Simulation summary

ordered InP0.5Sb0.5 (R3m) by DFT-PBEsol -> lattice constant a 4.376 Å, lattice constant c 21.56 Å
ordered Sn0.5Si0.5C (P63mc) by DFT-PBE -> lattice constant a 3.346 Å, lattice constant c 11.02 Å
W3Mo4 (C2/m) by DFT-PBEsol -> lattice constant a 18.04 Å, lattice constant b 4.436 Å, lattice constant c 2.727 Å, density 14.30 g/cm³, mean distance to the nearest neighbour 2.716 Å, β of the conventional cell 95.78 °
cubic Y2O3 (Ia-3), point defect La_Y (site 2 of 2), site fraction 1/16 by DFT-PBE -> lattice constant a 10.71 Å, mean distance from the doped site to its 6 nearest neighbours 2.414 Å, change in volume per atom 1.297 %
SnSi4Ge5 (I-4), B substituting for Si, 8.33% B by DFT (LDA) -> lattice constant a 8.799 Å, lattice constant c 5.537 Å, mean distance from the doped site to its 4 nearest neighbours 2.105 Å, change in volume per atom -2.833 %
MnS (R-3m) by DFT-PBEsol -> lattice constant a 3.576 Å, lattice constant c 8.653 Å
kesterite Cu2ZnSnS4, point defect Pd_Cu (site 1 of 2), +2% (001) epitaxial strain, dopant fraction 1/8 by DFT-PBEsol -> lattice constant a 5.490 Å, lattice constant c 10.54 Å, mean distance from the doped site to its 4 nearest neighbours 2.365 Å, change in volume per atom 0.768 %
BiSbTe2 (P3m1), point defect In_Sb (site 3 of 3), site fraction 1/9 by PBE+D3(BJ) -> lattice constant a 4.350 Å, lattice constant c 23.65 Å, mean distance from the doped site to its 3 nearest neighbours 2.901 Å, change in volume per atom 0.007 %